clean α-Al2O3(0001) surface, ordered monolayer of C6H6O (R-OH → RO* + H*, R = phenyl, H* on a surface anion), packing density 5.11 molecules/nm², 2 per supercell; rev-vdW-DF2 (remark: not checked against measurements); energy of reaction per attached molecule starting from the unfunctionalised substrate and the gas (negative if downhill) -1.94 eV; area-normalised energy of reaction between the uncoated substrate and the vapour (negative when exothermic) -9.9 eV/nm²
OH-covered a-InGaZnO4 with 6.9 OH nm⁻², reaction O-SiH3* + H2O → O-SiH2(OH)* + H2 (co-reactant's ligand exchange; following O-H* + SiH3(NiPr2) → O-SiH3* + HNiPr2; the grafted Si is bonded to one O of the surface), 1.16 nm² simulation cell; r2SCAN+rVV10 (remark: not checked against measurements; one patch of a glass that a learned potential made); adsorption energy of the reactant before it reacts (negative values mean binding) -1.13 eV; net reaction energy including product desorption, from separated reactants to separated products -1.33 eV; energy change from the separated reactants to the separated products, at the energetically preferred site found -1.41 eV; reaction energy ΔE, separated reactants → adsorbed products (before desorption) -1.39 eV; E_des (product) 0.06 eV
gas-phase ion-pair formation e⁻ + Hf(OtBu)3 → Hf(OtBu)2⁺ + OtBu⁻ + e⁻; ωB97M-V//ωB97X-D3(BJ) (remark: not checked against measurements); thermochemical threshold at 0 K 9.15 eV
α-quartz SiO2(0001) with 9.7 geminal silanols per nm², etch step (*O)2SiF(OH) + HF(g) + HF(g) → (*O)SiF2(OH) + *OH + HF(g) (HF breaking the Si-O back bond, with a second HF as the proton's relay), 1.44 nm² cell; HSE06-D3(BJ)//r2SCAN+rVV10 (remark: r2SCAN+rVV10 missed its lab check on barriers; a higher saddle may lie on the way; the saddle may be that of another motion); E(TS) − E(adsorbed state) 1.75 eV; energy of the TS referenced to the separated reactants 0.66 eV; E_a,rev (from the adsorbed products) 1.15 eV; overall energy barrier, desorption included (largest energy rise from any state to any later state) 1.87 eV
Ruddlesden-Popper Sr2TiO4 with 2 Ba for Sr in 4 formula units, lowest arrangement found, stress-free, space group Pmma; HSE06 on r2SCAN+rVV10 geometries (remark: not checked against measurements); computed E_g 3.48 eV
the transition state of the gas-phase protolysis MoCl4 + (CH3)2NNH2 → Mo(CH3N(CH3)NH)Cl3 + HCl, triplet path; ωB97X-D3(BJ); unsigned imaginary frequency ν_i 205 1/cm; total Hirshfeld charge of the reactant 1 fragment -0.24 e; α minus β electron population on the first reactant's atoms 1.95
adsorbed Ta(CH3O)N species on the N-terminated (10-11) facet of ε-phase TaN; rev-vdW-DF2 (remark: this method missed its lab check); formation energy E_f with respect to solid tantalum and gaseous CH4, H2O, NH3 and H2 -1.66 eV
gaseous B(PH3), name: (phosphine)boron; ωB97X-D3(BJ) (remark: a ground state's spin is unsure); R_B–P 2.047 angstrom
clean C54-TiSi2(001), reaction HfCl4 → HfCl3* + Cl* at a full inhibitor layer of acetic acid (bound by AcOH → C2H3O2* + H*; 3.2 per nm²), 1.57 nm² periodic slab model; r2SCAN+rVV10 (remark: not checked against measurements; from a constrained structure, not a true saddle; the slab has a lower form); transition-state energy referenced to the reactants at infinite separation -1.14 eV; surface reaction barrier starting from the adsorbed state 0.50 eV; ΔE_TS = E_TS(with inhibitor) − E_TS(without inhibitor), best site on each surface 2.25 eV
F* on Al/Ir-terminated IrAl(110); optB88-vdW//rev-vdW-DF2 (remark: the same calculation in rev-vdW-DF2 missed its lab check); ΔE_ads (negative for stable adsorption) -4.59 eV; E_f (vs. HF(g), H2(g)) -0.80 eV
amorphous 1:3:6 indium-gallium-zinc oxide, H atom (of a hydroxyl; nearest O at 0.976 and 2.44 Å; its O has Ga at 2.06 Å (which has 5 O), Zn at 2.07 Å (4 O), In at 2.36 Å (5 O); H at 1.70 Å) at an O vacancy holding two H (charge +2; as one H on metal and a hydroxyl; the missing O was bonded to 1 In, 1 Ga and 1 Zn; nearest metals Ga at 2.1 Å, Zn at 2.5 Å, In at 2.7 Å, Zn at 3.3 Å and Ga at 3.5 Å); LAK on r2SCAN geometries (remark: such values missed their lab check, which had only other elements; a learned potential made the glass); electric quadrupole coupling constant C_Q of the ²H nucleus 0.266 MHz; asymmetry parameter η of the electric field gradient tensor 0.05
Si(100)-(2×1), with one Cl on each dimer atom, etch step (*Si)2GeCl2 + HCl(g) → (*Si)GeCl3 + *SiH (HCl breaking the Ge-Si back bond; once the site has reacted with 1 Cl2; Ge in place of the reacting Si atom), 1.18 nm² cell; HSE06-D3(BJ)//r2SCAN+rVV10 (remark: not checked against measurements; includes the strain of a crowded layer); ΔE_ads before reaction (negative if bound) -0.27 eV; reaction energy relative to the separated reactants -0.65 eV
splitting of a C6 chain into CCCCC and a single carbon atom (all adsorbed) on the aluminum-terminated (100) face of RuAl, chain-C6: a chain of bare carbon atoms; rev-vdW-DF2 (remark: not checked against measurements); reaction energy at infinite separation of the adsorbed species 0.42 eV
Cu [Fm-3m, #225], cleavage along a (111) plane doped with Sn at Cu sites, 1 Sn per 4 primitive in-plane unit cells (planar density 4.52 × 10¹⁴ cm⁻²), electrically neutral cell, cleaved between layers initially 2.06 Å apart, Sn on the relaxed fracture surface; DFT-r2SCAN; net Bader charge of tin 0.27 e; shortest Sn-Cu interatomic distance 2.609 angstrom; Sn height above the topmost host atom 0.65 angstrom
interstitial O near the interfaces of the HfO2/SiO2/Si(110) structure, 0.7 Å into the amorphous SiO2 from interface 3, the second interface of SiO2 with HfO2, bonded to 1 Hf + 1 O at charge 0, bonded to 3 Hf at charge -2; TASK (remark: one site in one model; a lower state of another sort isn't counted; the defect moves or rebonds away from this site; its depth differs with its charge; the same calculation in HSE06 missed its lab check); effective correlation energy U_eff at charge state -1 0.25 eV
polar orthorhombic ZrO2 (space group 29) with a cation-site Te fraction of 12.5%, zero pressure, single Zr28Te4O64 SQS realization, uniform (no nucleation or domain walls) switching via Pbcm with through-plane O displacement past the cations; r2SCAN+rVV10 (remark: this method missed its lab check; real films switch at far lower fields); forward-switching intrinsic E_c, from the steepest gradient of the energy–polarization path 16.2 MV/cm; theoretical intrinsic coercivity from the steepest slope of the polarization-reversal path, backward 17.2 MV/cm
gas-phase reaction Mo(OEt)5 → Mo(OH)(OEt)4 + C2H4; ωB97M(2)//PBE0-D3(BJ) (remark: not checked against measurements); enthalpy of reaction at 298 K 64.6 kJ/mol
Ba-doped polar orthorhombic ZrO2 (Pca2₁) with Ba on 3.12% of cation sites and charge-compensating vacancies on 1.56% of O sites, film constrained in plane to the (111) net of the polar phase, biaxially strained by -3%, own lowest-energy orientation, alloy modeled by one Zr31BaO63 SQS; HSE06 on r2SCAN+rVV10 geometries (remark: not checked against measurements); relative energy (polar Pca2_1 film = 0) 0.0 meV per formula unit
monoclinic (P21/c) Hf0.5Zr0.5O2 with C on 6.25% of the cation sites, stress-free, one quasi-random Hf15Zr15C2O64 cell; HSE06 on r2SCAN+rVV10 geometries (remark: not checked against measurements); energy referenced to the polar Pca21 structure -72.7 meV per formula unit
aqueous Si(NHSiH3)(NH2)2-NHSiH3, before any attack on the bond shown by the dash; B3LYP-D4/C-PCM; Si-N bond distance (bond to the leaving group) 1.727 angstrom
bare W(110) slab, reaction HfCpCl3 → Hf(C5H5)Cl2* + Cl* (HfCpCl3 = trichloro(cyclopentadienyl)hafnium) at a full inhibitor layer of aniline (bound by aniline → C6H6N* + ½ H2; 2.0 per nm²), 10 Pa gas pressure, 1.48 nm² cell; transition-state theory on optB88-vdW//r2SCAN+rVV10 (remark: not checked against measurements; from a constrained structure, not a true saddle; the product can fall back, so it assumes a further step that takes 1 s; with estimated vibrations); log10(r_net / s⁻¹) per site at 150 °C, competing reactions neglected -5.8; log10(r_net / s⁻¹) per site at 250 °C, competing reactions neglected -7.5; log10(r_net / s⁻¹) per site at 350 °C, competing reactions neglected -8.7
bare Mo(110), reaction Mo(cht)(CO)3 → Mo(cht)(CO)2* + CO* (Mo(cht)(CO)3 = tricarbonyl(cycloheptatriene)molybdenum) at a full inhibitor layer of aniline (bound by aniline → C6H6N* + ½ H2; 2.6 per nm²), less one molecule per cell,, 1.54 nm² cell; rev-vdW-DF2//r2SCAN+rVV10 (remark: not checked against measurements; a spectator ligand has slipped on or left its metal; an unconfirmed saddle); transition-state energy referenced to the reactants at infinite separation -3.61 eV; surface reaction barrier starting from the adsorbed state 1.10 eV; ΔE_TS = E_TS(with inhibitor) − E_TS(without inhibitor), best site on each surface 1.33 eV
surface step TaI* + H* → Ta* + HI* over Si-terminated TaSi2(10-12); r2SCAN+rVV10//rev-vdW-DF2 (remark: this method puts whole depositions too far uphill); reaction energy at infinite separation of the adsorbed species 2.94 eV
substrate-free Hf0.5Zr0.5O2 film 8 cation layers thick, cut parallel to the (110) plane of the tetragonal P42/nmc crystal, indexed with a = 3.6 Å, b = 3.6 Å, c = 5.2 Å, alternating Hf/Zr layers, coverage of 2 H2O per 26 Å² surface cell on each side; PBEsol on r2SCAN+rVV10 geometries (remark: not checked against measurements; it may have no barrier to the lower form; only metastable); E − E_ref (ref.: bulk monoclinic P21/c with isolated H2O at 0 K) 42.6 meV per cation